A P-for-Te substitution (P_Te) (next to 3 Bi) in a sheet of Bi2GeTe4 (1 in 16) was studied in PET-OMat-S (machine-learned potential), where its substitution energy equals 0.8 eV.

Al2CoMo (P4/mmm, #123) was studied in GGA-PBE, where its unit-cell parameter a equals 2.771 Å and its c-axis lattice parameter equals 7.013 Å.

Within GGA-PBE, a neutral Zr monovacancy (V_Zr) in Ba2O6TiZr (Fm-3m, #225) (40-atom cell, from the pure elements) is found to have an energy of formation of 14.5 eV.

Within MACE-MPA-0 (machine-learned potential), a neutral Li vacancy (site 1 of 2) in Li3Al2GaO6 (C2/m) (48-atom cell, from the pure elements) is found to have an energy of formation of 3.5 eV.

Nb5Te4 (I4/m) was studied in GGA-PBEsol, where its density of states within about 0.2 eV of the Fermi energy equals 0.589 states/eV per atom.

Within r2SCAN meta-GGA, a Cl-for-S substitution (Cl_S) (next to 3 Mo) in MoS4Ti (P-6m2, #187) (25% Cl) (remark: doubtful) is found to have a density of states within about 0.4 eV of the Fermi energy of 0.597 states/eV per atom.

A sheet of HfSe4Sn (C2/m, #12) (1 layer) was studied in vdW-DF-C09, where its ionization potential (IP) equals 5.9 eV.

The (100) surface of Ba2CaB2O6 (C2/m) (12.6 Å film) was studied in HSE06@PBE, where its computed bandgap equals 4.5 eV.

Within GGA-PBEsol, a C-for-N substitution (C_N) in willemite-II N4Si3 (I-43d, #220) (1 in 16) is found to have a largest atomic spin magnetic moment of 0.338 Bohr magnetons.

Within GGA-PBEsol, a neutral Ge monovacancy (V_Ge) in ordered Ge0.5Si0.5O2 (Cmmm, #65) (under +2% of biaxial strain in the (001) plane ({001} on the underlying tetragonal axes), 24-atom cell, from the pure elements) is found to have an energy of formation of 10.8 eV.

Within PBE+D3(BJ), InSb3Te6 (Cm, #8) (remark: doubtful) is found to have a density of states within about 0.2 eV of the Fermi energy of 0.101 states/eV per atom.

Within GGA-PBE, AlGaLa2O6 (R-3, #148) is found to have a computed bandgap of 4.3 eV.